Calculated properties

Al₃ZnMg₃Ge₂(10-10) in P-62m, 17.5 Å film by r²SCAN -> density of states within about 0.2 eV of the Fermi level 0.273 states/eV per atom
Co₃WTi₂Ge₃(010) in Amm2, 20.9 Å film by MACE-MPA-0 (machine-learned potential) -> surface energy 2.26 J/m²